Calculations on an Ag-for-Si substitution (Ag_Si) in quartz (SiO2) (P3221) (charge -2, spin 1/2, about C2 symmetry, nucleus: O with 1 Si at 1.56 Å and 1 Ag at 1.99 Å, 1.99 Å from the atom with the most spin, mean of 2 alike) with PBEsol on HSE06 geometries (remark: the sign means little, as η is near 1) yield a ¹⁷O quadrupolar coupling constant C_Q of -3.55 MHz.
With PBEsol on HSE06 geometries, we obtain for a Cr-for-Hf substitution (Cr_Hf) in m-HfO2 (charge -2, spin 2, about C1 symmetry, nucleus: O with 2 Hf at 1.99 to 2.07 Å and 1 Cr at 2.00 Å, 2.0 Å from the atom with the most spin) (remark: the sign means little, as η is near 1) a ¹⁷O quadrupolar coupling constant C_Q of 0.57 MHz.
Calculations on Ga on Sn's site in rutile SnO2 (P42/mnm) (charge +1, spin 1, about C2v symmetry, nucleus: O with 2 Sn at 2.19 Å and 1 Ga at 2.21 Å, with the most spin, mean of 2 alike) with r2SCAN on HSE06 geometries yield a ¹⁷O quadrupolar coupling constant C_Q of -10.9 MHz and a ∫(ρ↑ − ρ↓) dV over the atom's Voronoi cell of 0.787 electrons.
With r2SCAN on HSE06 geometries, we obtain for an Al-for-Ti substitution (Al_Ti) in anatase TiO2 (charge +1, spin 1, about Cs symmetry, nucleus: O with 1 Al at 1.98 Å and 2 Ti at 2.10 to 2.28 Å, with the most spin, mean of 2 alike) (remark: a lower, rearranged state exists) a ¹⁷O quadrupolar coupling constant C_Q of -12.8 MHz and a ∫(ρ↑ − ρ↓) dV over the atom's Voronoi cell of 0.811 electrons.
Calculations on a N-for-O substitution (N_O) in MgO (Fm-3m) (charge +2, spin 1/2, about C2v symmetry, nucleus: O with 6 Mg at 2.10 to 2.16 Å, 2.72 Å from the atom with the most spin, mean of 4 alike) with HSE06 (remark: this charge is never the stable one; the sign means little, as η is near 1) yield a ¹⁷O quadrupolar coupling constant C_Q of 0.82 MHz and a η of 0.92.
With r2SCAN on HSE06 geometries, we obtain for F on O's site next to Li on Zn's site in InGaZnO4 (P2/m) (Ga and Zn ordered in rows, charge +2, spin 1, on the O site with 3 In and 1 Zn at a mean 2.12 Å, about C1 symmetry, nucleus: O with 1 Ga at 1.91 Å, 1 Li at 1.96 Å and 1 Zn at 2.03 Å, with the most spin, mean of 2 alike) a ¹⁷O quadrupolar coupling constant C_Q of -9.97 MHz and a ∫(ρ↑ − ρ↓) dV over the atom's Voronoi cell of 0.681 electrons.
With HSE06, we obtain for Cu on Zn's site next to a vacancy of Zn in wurtzite ZnO (P63mc) (charge 0, spin 3/2, about C1 symmetry, nucleus: O with 1 Cu at 1.94 Å and 3 Zn at 1.94 to 2.01 Å, 1.94 Å from the atom with the most spin) (remark: sensitive to the k-mesh; the sign means little, as η is near 1) a ¹⁷O quadrupolar coupling constant C_Q of 0.93 MHz and a η of 0.91.
With r2SCAN on HSE06 geometries, we obtain for a Mn-for-In substitution (Mn_In) in bixbyite In2O3 (Ia-3) (charge +1, spin 3/2, on the In site with 6 O at a mean 2.18 Å, about S6 symmetry, nucleus: O with 4 In at 2.12 to 2.24 Å, 4.06 Å from the atom with the most spin, mean of 6 alike) a ¹⁷O quadrupolar coupling constant C_Q of -1.25 MHz and a ∫(ρ↑ − ρ↓) dV over the atom's Voronoi cell of 0.006 electrons.
Calculations on a Ge–vacancy defect pair (Ge_Al–V_O) in α-Al2O3 (charge -2, spin 1/2, about C1 symmetry, nucleus: O with 4 Al at 1.86 to 1.96 Å, 3.0 Å from the atom with the most spin) with r2SCAN on HSE06 geometries yield a ¹⁷O quadrupolar coupling constant C_Q of 1.90 MHz and a ∫(ρ↑ − ρ↓) dV over the atom's Voronoi cell of 0.024 electrons.
Calculations on a F–vacancy defect pair (F_O–V_Ga) in β-Ga2O3 (C2/m) (charge 0, spin 1, on the Ga site with 4 O at a mean 1.84 Å and the O site with 3 Ga at a mean 1.91 Å, about C1 symmetry, nucleus: O with 2 Ga at 1.98 Å, with the most spin) with r2SCAN on HSE06 geometries yield a ¹⁷O quadrupolar coupling constant C_Q of -14.1 MHz and a ∫(ρ↑ − ρ↓) dV over the atom's Voronoi cell of 0.903 electrons.
With r2SCAN on HSE06 geometries, we obtain for a Zr self-interstitial (Zr_i) in m-ZrO2 (charge +3, spin 1/2, about C1 symmetry, nucleus: O with 4 Zr at 2.05 to 2.25 Å, 2.05 Å from the atom with the most spin) a ¹⁷O quadrupolar coupling constant C_Q of -1.45 MHz and a ∫(ρ↑ − ρ↓) dV over the atom's Voronoi cell of 0.029 electrons.
With r2SCAN on HSE06 geometries, we obtain for a Zr-site vacancy (V_Zr) in HfZrO4 (Pc) (polar orthorhombic phase, Hf and Zr in alternate (001) planes, charge -1, spin 1/2, about C1 symmetry, nucleus: O with 1 O at 1.32 Å and 1 Hf at 2.39 Å, part of the defect and with the most spin) (remark: the state is in doubt) a ¹⁷O quadrupolar coupling constant C_Q of 16.4 MHz and a ∫(ρ↑ − ρ↓) dV over the atom's Voronoi cell of 0.579 electrons.
Calculations on an O–H defect pair (O_N–H_i) in sinoite (Si2N2O) (charge +1, spin 1/2, about C1 symmetry, nucleus: O with 2 Si at 1.62 to 1.63 Å, 2.81 Å from the atom with the most spin) with r2SCAN on HSE06 geometries (remark: this charge is never the stable one) yield a ¹⁷O quadrupolar coupling constant C_Q of -5.13 MHz and a ∫(ρ↑ − ρ↓) dV over the atom's Voronoi cell of 0.005 electrons.